DFT results

We ran WC on the (11-20) surface plane of hexagonal BeZrSi (space group P63/mmc, #194) (d_slab = 7.4 Å) (remark: doubtful: it includes the strain energy of another functional's geometry) and found that its surface formation energy is 2.51 J m-2.
When the (100) surface plane of orthorhombic BiFeI (space group Pmn21, #31) (d_slab = 3.7 Å) is calculated with DFT (PBE), the surface formation energy is 0.32 J m-2.
When the (11-20) surface plane of rhombohedral SnPbSe2 (space group R-3m, #166) (d_slab = 13.0 Å) is calculated with SevenNet-l3i5 (machine-learned potential), the surface formation energy is 0.22 J m-2.
When the (11-20) surface plane of trigonal Al2CS (space group P3m1, #156) (d_slab = 5.2 Å) is calculated with PET-MAD-S 1.6+D3(BJ) (machine-learned potential), the surface formation energy is 1.52 J m-2.
We ran DFT (PBEsol) on the (001) surface of stishovite (SiO2) (space group P42/mnm) (4.0 Å film) (remark: doubtful: it includes the strain energy of another functional's geometry) and found that its surface formation energy is 3.44 J m-2. Experimentally, SiO2 (phase not stated) has a mean surface energy of 0.287 J/m² (surface free energy in vacuo).
When the (100) surface of Ir2NiSi6 (space group I4/mmm) (7.9 Å film) is calculated with vdW-DF-cx (remark: doubtful: it includes the strain energy of another functional's geometry), the surface formation energy is 1.77 J m-2.
When the (100) surface plane of tetragonal CuBiSeO (space group P4/nmm, #129) (d_slab = 4.0 Å) is calculated with MACE-MPA-0+D3(BJ) (machine-learned potential), the surface formation energy is 0.66 J m-2.
When the (010) surface plane of orthorhombic nickel germanide (d_slab = 6.9 Å) is calculated with DFT (PBEsol), the surface formation energy is 1.73 J m-2.
We ran DFT (PBEsol) on the (11-20) surface of Mg4S2SeTe (space group P3m1) (6.3 Å film) and found that its surface formation energy is 0.46 J m-2.
We ran DFT (PBEsol) on the (001) surface of CdSe (space group Fm-3m) (14.3 Å film) (remark: doubtful: it includes the strain energy of another functional's geometry) and found that its surface formation energy is 0.35 J m-2.
We ran DFT (LDA) on the (001) surface of Al (space group Fm-3m) (4.0 Å film) and found that its surface formation energy is 1.16 J m-2. In the lab, Al (Fm-3m) shows a mean surface energy of 1.14 J/m² (in ultra high vacuum or helium).
When the (010) surface plane of monoclinic ordered Sc0.5In0.25Al0.25N (space group C2/m, #12) (d_slab = 4.8 Å) is calculated with DFT (PBE), the surface formation energy is 2.25 J m-2.
When the (001) surface plane of cubic ZrOS (zirconium oxysulfide) (space group P213, #198) (d_slab = 5.6 Å) is calculated with DFT (LDA), the surface formation energy is 1.50 J m-2.
We ran DFT (LDA) on the (001) surface plane of tetragonal Cu2Co (space group I4/mmm, #139) (d_slab = 16.5 Å) (remark: doubtful: it includes the strain energy of another functional's geometry) and found that its surface formation energy is 2.04 J m-2.
We ran rSCAN on the (111) surface plane of antifluorite magnesium germanide (space group Fm-3m, #225) (d_slab = 11.1 Å) and found that its surface formation energy is 0.63 J m-2.
When the (001) surface plane of tetragonal Bi2ZnO6 (space group P42/mnm, #136) (d_slab = 14.9 Å) is calculated with WC (remark: doubtful: it includes the strain energy of another functional's geometry), the surface formation energy is 1.78 J m-2.
When the (11-20) surface plane of rhombohedral ordered ZnS0.5Se0.5 (space group R3m, #160) (d_slab = 4.0 Å) is calculated with WC (remark: doubtful: it includes the strain energy of another functional's geometry), the surface formation energy is 0.43 J m-2.
We ran DFT (r2SCAN) on the (11-20) surface plane of trigonal Sn2CuCo (space group P-3m1, #164) (d_slab = 4.0 Å) (remark: doubtful: it includes the strain energy of another functional's geometry) and found that its surface formation energy is 1.15 J m-2.
We ran DFT (PBE) on the (11-20) surface plane of rhombohedral YKS2 (space group R-3m, #166) (d_slab = 4.0 Å) and found that its surface formation energy is 0.49 J m-2.
When the (100) surface plane of tetragonal Al4Sr (space group I4/mmm, #139) (d_slab = 4.5 Å) is calculated with MACE-MPA-0 (machine-learned potential), the surface formation energy is 0.85 J m-2.
When the (110) surface plane of chalcopyrite silver indium selenide (d_slab = 8.6 Å) is calculated with PBEsol+D3(BJ)-ATM, the surface formation energy is 0.54 J m-2.
We ran PET-OMat-S (machine-learned potential) on the (10-10) surface plane of hexagonal PtTe (space group P63/mmc, #194) (d_slab = 7.3 Å) and found that its surface formation energy is 0.27 J m-2.
We ran DFT (PBEsol) on the (100) surface plane of monoclinic Ni4WHf (space group C2/m, #12) (d_slab = 15.6 Å) and found that its surface formation energy is 2.60 J m-2.
When the (100) surface plane of orthorhombic Al2InP2As (space group Imm2, #44) (d_slab = 8.0 Å) is calculated with DFT (PBEsol), the surface formation energy is 0.79 J m-2.
We ran PBE+D4 on the (11-20) surface plane of trigonal ordered Ga0.5Al0.5N (space group P3m1, #156) (d_slab = 4.7 Å) (remark: doubtful: it includes the strain energy of another functional's geometry) and found that its surface formation energy is 2.50 J m-2.
We ran DFT (LDA) on the (100) surface plane of tetragonal Al4ZnPt (space group I422, #97) (d_slab = 9.2 Å) and found that its surface formation energy is 1.29 J m-2.
We ran DFT (PBEsol) on the (001) surface plane of C54 titanium disilicide (d_slab = 10.6 Å) and found that its surface formation energy is 2.14 J m-2.
We ran DFT (PBE) on the (110) surface plane of cubic boron nitride (d_slab = 6.4 Å) and found that its surface formation energy is 2.82 J m-2.
We ran MACE-MPA-0 (machine-learned potential) on the (11-20) surface plane of rhombohedral PtCoSi4 (space group R-3m, #166) (d_slab = 3.9 Å) and found that its surface formation energy is 1.35 J m-2.
We ran DFT (PBE) on the (010) surface of Al5PAs3Sb (space group Imm2) (6.1 Å film) (remark: doubtful: the cell's symmetry or starting geometry may have kept it from a lower structure) and found that its surface formation energy is 0.72 J m-2.
We ran DFT (PBEsol) on the (11-20) surface plane of trigonal Ge2SiC (space group P3m1, #156) (d_slab = 3.6 Å) (remark: doubtful: it includes the strain energy of another functional's geometry) and found that its surface formation energy is 0.64 J m-2.
When the (100) surface plane of tetragonal FeCeSi (space group P4/nmm, #129) (d_slab = 10.0 Å) is calculated with DFT (PBEsol), the surface formation energy is 1.58 J m-2.